Calculated properties

r2SCAN run on Ra3V4O13 (space group C2/c) finished: volume = 17.7 Å³/atom
HSE06 run on Ca24Co5InO36 (space group No. 147) finished: volume = 12.3 Å³/atom
HSE06 run on Ca5O6Sr (space group No. 12) finished: volume = 14.4 Å³/atom
r2SCAN run on NaO6SrWY (space group No. 4) finished: volume = 13.4 Å³/atom